MACE-MPA-0 (machine-learned potential) predicts that AlCu$_{2}$Co$_{3}$Ni$_{6}$ [Immm, orthorhombic] has a compression modulus of 182 GPa.

HSE predicts that the (100) facet of Sr$_{5}$S$_{4}$Se [C2/m, monoclinic] (d$_{slab}$ = 6.1 Å) has an electron affinity of 2.71 eV.

HSE predicts that Nb substituting for W (site 2 of 2) in W3Cr2N5 [P-6m2] (1 in 12) (remark: doubtful: the cell isn't fully relaxed) has a DOS within ~0.4 eV of E$_{F}$ of 0.547 states/eV per atom.

GGA-PBEsol predicts that the (100) surface of Ni2AuIn2 [P4/mbm] (3.4 Å film) has a workfunction of 4.26 eV.